Relaxed structures from a DFT study of Zn on Hf's site near the interface of amorphous HfO2 on amorphous InGaZnO4

They can include metastable forms and reference structures, such as a clean host or a free molecule. Learned potentials proposed many of the starting structures, and made any amorphous part.

A periodic cell (Ga40Hf79In40O320Zn41, charge +2), relaxed in HSE06:
520
Lattice="11 11 0 -11 11 0 0 0 26.3517" pbc="T T T"
O -4.957 8.398 0.135
O -3.143 12.012 0.077
O 6.112 8.531 0.231
In -9.328 9.345 0.189
O 5.128 11.39 0.235
In 1.714 9.262 0.256
O 7.956 12.396 0.259
O 4.368 5.776 0.435
O 4.345 16.782 0.434
O -5.829 11.083 0.466
Ga 0.855 4.369 0.695
O -7.599 8.329 0.658
O 3.488 8.341 0.65
Ga 0.826 15.409 0.674
O -0.653 5.569 0.869
In -1.518 13.228 0.875
O -0.696 16.654 0.867
In -1.211 2.06 1.042
Zn -5.712 13.009 1
Zn 4.991 13.348 1.02
O 0.187 18.966 1.043
O 0.169 7.975 1.181
O -3.359 9.742 1.544
Zn 6.876 7.365 1.615
Zn -4.04 7.474 1.635
In 4.942 9.543 1.747
O -3.827 16.407 1.692
O -3.833 5.267 1.766
In -6.129 9.561 1.814
In 1.694 12.128 1.848
In -1.299 9.564 1.883
O -10.172 10.268 1.908
O 0.89 10.256 1.926
In -9.039 12.012 1.943
O 0.6 13.911 1.936
O 1.804 16.418 1.92
O 0.742 2.798 1.965
O 1.815 5.376 2.009
Zn 7.319 11.913 1.99
In -1.217 20.557 1.965
Zn -3.673 11.573 2.088
O 3.379 13.263 2.076
Ga -2.006 5.459 2.241
In 3.649 6.574 2.235
O -7.316 13.153 2.192
Ga -2.026 16.568 2.226
In 3.624 17.612 2.213
O -2.247 7.371 2.304
O -2.331 18.595 2.311
O -4.362 13.385 2.391
Ga 0.624 17.806 2.417
Ga 0.675 6.818 2.537
O -1.661 11.846 2.61
O -1.768 3.589 2.722
O 9.28 11.709 2.703
O 5.992 13.146 2.699
O -1.855 14.705 2.672
O -5.667 7.734 2.802
O 5.319 7.718 2.822
O 6.675 10.289 2.754
O 3.527 10.596 2.829
Zn 2.991 3.771 2.886
O -7.714 10.464 2.857
Zn 2.822 14.884 2.895
Zn -4.755 15.175 2.97
O 2.066 7.889 3.071
Zn 6.214 15.114 3.072
O 1.983 18.811 3.114
O -5.1 10.841 3.393
O 4.464 15.845 3.449
O 4.529 4.851 3.46
Ga 1.962 9.72 3.526
O -0.517 5.914 3.64
Ga -9.235 9.607 3.585
Zn 4.303 12.278 3.634
O -0.609 17.006 3.581
Zn -6.671 11.965 3.713
In 0.153 3.861 3.798
In -0.011 14.893 3.772
O -0.864 9.302 3.927
Zn -2.827 13.415 3.907
O -0.749 20.253 3.993
O -9.757 11.586 4.121
O 1.319 11.644 4.065
Zn 8.438 13.476 4.214
In -1.955 7.604 4.527
O 1.839 15.134 4.548
O -3.369 16.988 4.526
O 2.022 3.952 4.568
O -3.36 6.001 4.563
Ga 6.902 10.336 4.574
In -0.751 11.335 4.576
In -1.949 18.598 4.57
In 10.236 11.263 4.689
In -5.273 7.136 4.779
In 5.755 7.195 4.786
Ga -4.138 10.35 4.848
O 3.627 6.756 4.907
O -3.783 8.608 5.013
O -4.229 14.276 5.038
O 6.885 14.342 4.952
O 3.653 17.713 5.005
O 7.248 8.649 5.125
O -0.777 2.613 5.205
O -2.795 11.647 5.22
O -0.814 13.607 5.17
O 8.136 11.582 5.342
O 3.735 13.195 5.342
O -8.84 9.413 5.42
O 2.242 9.514 5.362
O 5.425 11.088 5.413
O -7.22 12.72 5.395
In 3.662 4.774 5.546
In 3.597 15.637 5.555
Ga -3.722 4.85 5.938
Zn 5.562 13.139 5.907
Ga -3.751 15.817 5.898
In 2.09 11.74 6.044
Ga 2.971 7.98 6.051
In -8.903 11.58 6.092
Zn -5.534 13.126 6.097
Ga 2.997 18.946 6.141
O -5.373 5.533 6.346
O -4.999 11.058 6.327
O -5.373 16.608 6.307
O -1.095 7.492 6.457
O 0.054 10.732 6.461
O -1.095 18.491 6.49
O 0.076 21.721 6.534
O 4.736 8.422 6.624
O -6.249 8.421 6.726
Zn 0.359 8.789 6.778
Zn 0.381 19.767 6.826
Ga -0.373 14.051 6.913
Ga -0.345 3.022 6.98
Ga 4.896 10.211 6.977
Ga -3.219 11.935 7.084
O 1.789 7.415 7.304
Ga 7.801 11.804 7.253
O 0.099 4.748 7.378
O -2.619 4.851 7.403
O 0.053 15.752 7.432
O -2.66 15.859 7.38
O 1.8 18.432 7.41
Ga -6.083 10.092 7.47
O 1.029 12.946 7.536
O 1.044 1.917 7.611
O 3.299 4.465 7.555
Ga -1.205 6.078 7.577
O 3.254 10.811 7.609
O 6.551 13.184 7.551
O 3.241 15.501 7.597
Ga -1.253 17.08 7.606
Zn -5.436 6.924 7.732
Zn 5.564 6.992 7.711
O -7.806 10.705 7.723
O -4.481 13.204 7.708
O -1.755 2.114 7.81
O -1.774 13.137 7.762
O -2.477 10.545 8.034
Zn 1.767 5.594 8.061
O 8.751 10.467 8.069
Zn 1.72 16.612 8.104
O 6.195 10.63 8.181
In -0.551 11.368 8.411
In 10.556 11.403 8.513
O 7.23 7.232 8.636
O -3.79 7.255 8.678
O 0.669 9.517 8.792
In -3.182 3.411 8.906
In -3.181 14.443 8.92
O 0.653 20.52 8.869
O -5.189 10.376 9.024
In 7.624 9.156 9.125
Zn 2.053 13.323 9.096
Zn 2.097 2.269 9.157
Ga 4.234 4.528 9.235
O 4.504 6.436 9.199
In -3.386 9.162 9.246
Ga 2.469 10.042 9.15
Zn 5.507 12.311 9.248
Ga 4.204 15.524 9.249
O -0.701 6.634 9.314
Ga -8.568 9.979 9.276
O 4.539 17.408 9.275
O -0.727 17.653 9.34
Zn -5.468 12.354 9.438
O -7.013 13.675 9.546
O 3.98 13.666 9.489
Ga -0.036 8.311 10.032
O -7.315 8.881 10.022
O 3.665 8.919 9.963
O -4.876 15.497 9.963
O 6.149 15.45 9.973
O 2.411 5.371 10.063
O 2.418 16.396 10.125
Ga -0.074 19.315 10.079
O 2.126 11.486 10.167
O 7.154 12.878 10.204
O -8.835 11.46 10.273
O -3.816 12.966 10.292
O -0.897 11.886 10.367
O -0.887 0.935 10.452
In -4.639 6.576 10.54
In 6.343 6.614 10.513
Ga 3.167 7.117 10.477
O -1.998 3.938 10.603
O -1.663 8.984 10.565
O -1.992 14.959 10.607
Ga 3.19 18.118 10.563
O -1.708 20.002 10.584
Ga -1.347 5.661 10.767
Ga -1.363 16.679 10.791
O 1.41 2.738 10.946
O 6.459 8.833 10.853
O 1.396 13.748 10.898
O 1.438 7.87 11.046
O 4.951 11.501 10.971
O -4.457 8.757 11.075
Ga -6.03 9.812 11.111
O 1.428 18.902 11.076
Ga 4.869 9.708 11.213
O -5.95 11.642 11.28
In 8.315 11.634 11.342
In -2.657 11.679 11.355
Zn 0.67 11.603 11.506
In 3.416 12.802 11.466
Ga 1.738 4.401 11.615
O -2.792 6.415 11.592
Zn -10.315 11.619 11.582
In -7.578 12.851 11.57
Zn 6.816 14.361 11.642
Ga 1.744 15.38 11.629
O -2.818 17.447 11.593
Zn -4.207 14.375 11.687
O 4.55 6.755 11.78
O 0.024 5.174 11.89
O -6.411 6.712 11.875
O 0.02 16.175 11.893
O 3.524 3.943 12.137
O 3.553 14.874 12.097
In -1.138 3.221 12.462
In -2.381 8.43 12.504
In -1.117 14.228 12.453
In -2.33 19.461 12.527
O 0.376 9.954 12.554
O 0.279 20.937 12.561
O -6.698 9.405 12.797
O 7.933 13.154 12.845
Ga 4.475 5.29 12.857
Ga 1.09 8.311 12.94
O 4.37 9.434 12.935
O -3.044 13.167 12.888
Ga 4.505 16.182 12.867
O -2.844 10.497 12.988
O 7.981 10.486 12.982
Ga 1.086 19.321 12.95
O 6.229 15.508 13.14
O -4.811 15.555 13.116
O -0.187 1.581 13.214
O -0.168 12.567 13.155
O -0.571 7.476 13.327
O -8.333 12.023 13.316
O 2.72 12.035 13.265
O -0.566 18.463 13.327
O 2.047 17.693 13.435
O 2.056 6.721 13.453
Zn -5.421 8.241 13.511
O 1.229 3.932 13.598
O 1.239 14.908 13.568
Zn -3.207 5.784 13.695
Zn -3.223 16.798 13.673
O -3.712 7.625 13.822
O 7.33 7.656 13.813
Zn 5.694 8.458 13.833
Zn -0.693 10.724 13.912
O -1.568 4.601 13.98
Zn 10.358 10.737 13.981
O -1.57 15.601 13.963
Hf 0.279 5.729 14.118
Zn -7.678 10.328 14.132
Hf 0.27 16.709 14.098
Zn 3.254 10.356 14.188
Hf 1.488 13.109 14.438
Hf 1.467 2.144 14.462
Hf -3.542 11.974 14.619
Hf 7.428 11.96 14.607
O 4.311 5.586 14.689
O 4.292 16.502 14.692
O 1.89 19.858 14.716
O 1.893 8.87 14.754
O -5.32 13.269 15.07
O 5.684 13.257 15.081
Hf 3.028 18.127 15.242
Hf 3.049 7.193 15.293
O -6.243 8.195 15.335
O 8.988 10.901 15.341
O -2.001 10.896 15.363
Hf 5.701 15.236 15.399
Hf -5.32 15.252 15.37
O 4.774 8.263 15.524
O -10.314 11.315 15.526
O 0.686 11.313 15.487
O -3.621 16.152 15.603
O -3.623 5.196 15.658
O -4.885 10.837 15.716
O 6.1 10.824 15.721
O -2.524 13.355 15.707
O 8.463 13.365 15.694
O 1.691 5.707 15.824
O 2.921 13.629 15.831
O 1.688 16.66 15.808
O 0.137 2.799 15.939
O -0.76 6.005 15.9
O -8.095 13.626 15.855
O 0.153 13.789 15.908
O -0.756 17.007 15.877
O -7.628 10.734 16.044
O 3.301 10.809 16.082
Hf -1.798 4.286 16.183
Hf -1.789 15.276 16.153
Hf -6.453 12.264 16.509
Hf 4.548 12.265 16.536
Hf -0.995 1.176 16.554
Hf -0.962 12.161 16.55
Hf -9.646 9.718 16.68
Hf 1.319 9.747 16.721
Hf -5.131 9.045 16.783
O 7.55 7.828 16.904
O -3.466 8.034 16.959
Hf 6.016 9.112 16.999
O -0.179 8.255 17.141
O 2.434 18.853 17.111
O -0.164 19.256 17.096
O 2.424 7.865 17.171
O -5.57 15.328 17.322
O 5.431 15.307 17.342
Hf 0.616 6.408 17.434
Hf 0.627 17.405 17.406
Hf 1.764 3.339 17.485
Hf 1.795 14.351 17.456
O -0.088 15.337 17.629
O -0.118 4.332 17.672
O -0.514 10.608 17.798
O 10.374 10.585 17.78
O -5.884 7.418 17.924
O -2.661 15.624 17.925
O -2.679 4.612 17.966
O -5.153 12.48 18.03
O 5.181 7.508 18.062
O 5.918 12.514 18.051
Hf -4.225 17.107 18.14
Hf -1.965 19.688 18.088
Hf -4.239 6.117 18.163
Hf -1.934 8.749 18.154
O -1.681 1.932 18.307
O 7.574 10.086 18.281
O -8.747 10.255 18.339
O -1.629 12.969 18.294
O -7.526 13.305 18.272
O 3.518 13.289 18.251
O 2.208 10.25 18.392
O -5.895 9.93 18.512
O 2.127 16.15 18.534
O 1.017 1.936 18.625
O 2.101 5.147 18.559
O 4.951 10.04 18.557
O -3.035 10.394 18.562
O 1.078 12.989 18.652
Hf -7.438 8.494 19
Hf 3.527 8.523 19.031
Hf -5.771 14.225 19.135
O -2.857 7.184 19.232
Hf 5.256 14.234 19.164
O -2.838 18.165 19.214
Hf -1.19 3.731 19.299
O -0.407 6.164 19.329
Hf -1.161 14.764 19.263
O -0.397 17.14 19.3
Hf -1.321 11.4 19.642
Hf 9.865 11.389 19.64
O -5.151 5.305 19.713
O 1.677 7.783 19.735
Hf -4.679 11.252 19.743
Hf 6.295 11.251 19.686
Hf -8.413 11.836 19.674
Hf 2.586 11.847 19.672
O -5.173 16.293 19.704
O 1.683 18.768 19.67
O -0.997 20.07 19.892
O -0.998 9.042 19.975
O -4.159 13.472 20.146
O 6.833 13.516 20.271
Hf 1.391 16.774 20.332
Hf 1.373 5.774 20.371
O -6.432 12.262 20.374
O 4.577 12.288 20.371
O -2.38 15.738 20.498
O -2.357 4.72 20.57
O -7.986 9.905 20.61
O 3.002 9.937 20.647
O -10.335 11.191 20.571
O 0.524 11.208 20.629
O 0.406 4.042 20.717
O -6.741 7.584 20.655
O 4.275 7.618 20.713
O 8.156 11.039 20.668
O 0.428 15.036 20.686
O -1.233 2.139 20.757
O -1.328 13.215 20.771
O -6.816 14.817 20.788
O 4.179 14.837 20.791
Hf -1.742 6.636 20.924
O -2.887 11.17 20.928
Hf -1.739 17.622 20.892
Hf 0.838 20.143 21.026
Hf 0.809 9.152 21.056
O -5 9.913 21.441
O -8.705 13.015 21.38
O 2.298 12.988 21.391
O 6.059 9.94 21.483
Hf 4.69 5.683 21.562
Hf 4.674 16.73 21.587
Hf -3.416 14.463 21.716
O 0.145 18.073 21.721
Hf -3.463 3.547 21.827
O 0.155 7.025 21.767
Hf 0.393 13.251 21.839
O -3.105 18.791 21.806
Hf 0.416 2.266 21.892
O -3.047 7.818 21.891
O 2.561 5.931 21.977
O 2.521 16.914 21.977
Hf -6.798 9.229 22.245
Hf 4.25 9.187 22.221
Hf 8.038 9.758 22.24
O -4.502 5.204 22.309
Hf -6.856 13.32 22.315
Hf 4.144 13.351 22.303
O -4.473 16.132 22.269
Hf -3.081 9.775 22.395
O -0.835 20.868 22.372
O 2.093 8.694 22.625
O -0.911 9.568 22.61
O 2.071 19.679 22.618
O -6.964 11.23 22.844
O 4.155 11.232 22.826
O -2.018 16.591 22.805
O -2.071 5.598 22.876
O -4.817 13.392 22.866
O 6.179 13.37 23.043
O -5.913 7.407 23.078
O 5.231 7.423 23.116
O 4.171 4.286 23.21
O 4.147 15.284 23.207
O -2.219 2.817 23.267
O -2.299 13.907 23.308
Hf 1.539 6.968 23.435
Hf 1.5 17.945 23.404
O 0.541 0.858 23.485
O 0.459 3.434 23.529
O 0.571 11.848 23.453
O 0.394 14.432 23.482
Hf -3.719 17.598 23.49
Hf -3.769 6.746 23.578
O -2.488 11.124 24.024
O 8.284 11.115 23.994
O -3.766 8.789 24.114
O -2.1 19.467 24.054
O 7.462 8.637 24.179
O 3.172 13.088 24.233
Hf -1.267 4.423 24.316
O -7.746 13.124 24.301
Hf -0.603 10.443 24.4
Hf 10.253 10.469 24.362
Hf -1.334 15.444 24.384
O -7.06 9.288 24.498
O 4.006 9.25 24.459
O 0.1 6.041 24.617
O -4.889 11.296 24.579
Hf -3.687 12.956 24.583
O 0.038 17.119 24.607
O 3.008 6.395 24.675
Hf 7.371 13.069 24.697
O 2.932 17.377 24.682
Hf 3.913 11.22 24.784
O -5.154 5.898 24.893
O 0.61 8.636 24.92
Hf -6.881 11.25 24.876
O -5.1 16.836 24.903
O 0.43 19.781 24.889
Hf 1.206 2.058 25.009
Hf 1.147 13.138 24.956
Hf 4.009 4.365 25.167
Hf 3.959 15.46 25.161
O -2.544 6.489 25.269
Hf 4.619 7.424 25.329
Hf -6.45 7.481 25.33
O -2.55 17.138 25.259
O -2.879 3.805 25.399
O 5.942 11.302 25.376
O -5.446 14.085 25.741
O -2.74 14.498 25.691
Zn 7.384 9.863 25.776
Hf -3.729 10.015 25.806
O 5.516 14.184 25.775
Hf -1.009 18.376 25.809
O -0.211 0.765 25.911
O -0.292 3.313 25.931
Hf -0.859 7.281 25.888
O -1.675 9.292 25.936
O -0.266 14.41 25.884
O 2.242 3.74 25.994
O 2.298 11.308 26.05
O -0.218 11.884 25.954
O 2.237 14.733 25.975
O -8.631 11.41 26.129
Zn -4.11 15.783 26.23
Zn -4.218 4.909 26.273
O 9.176 9.415 26.347
